First-principles data

Within HSE06 on r2SCAN geometries, a Ga atom (bonded to 5 O; to 6 O without the defect; 2.49 Å from the defect) at an O vacancy holding one H (charge +1; as H on metal; the missing O was bonded to 1 In, 2 Ga and 1 Zn; nearest metals Ga at 1.9 Å, Zn at 2.1 Å, In at 2.3 Å, Ga at 2.5 Å and Ga at 2.9 Å) in amorphous InGaZnO4 (remark: such values missed their lab check; a learned potential made the glass) is found to have a ⁷¹Ga NMR quadrupolar coupling parameter C_Q of 19.4 MHz.